{"formula": "a-InGaZnO4 at a low density of 5.24 g/cm³", "case": "O atom (neighbours Ga at 1.81 Å (which has 4 O), Ga at 1.86 Å (3 O), In at 2.39 Å (4 O); 3.21 Å from the defect) at an O vacancy holding one H (charge -1; as H on metal; the missing O was bonded to 2 Ga and 1 Zn; nearest metals Ga at 2.0 Å, Ga at 2.2 Å, In at 2.6 Å, Zn at 2.6 Å and Ga at 3.3 Å)", "xc": "r²SCAN", "remark": "not checked against measurements; a learned potential made the glass; it may ionize in a larger cell; metals trap two of the electrons, and in HSE06 such forms are almost never as stable as charge +1; without the cell's charged background, about 0.2 eV higher per unit of positive charge; with the core hole its sign may differ", "initial-state O 1s binding-energy shift (relative to its element's mean in the defect-free film) [eV]": -0.56, "initial-state O 1s binding-energy shift (relative to the same atom without the defect) [eV]": -0.99}